DFT (r2SCAN) predicts that TaNb14V (space group P4/mmm) has a magnetic moment per atom of 0.00 μ_B/atom.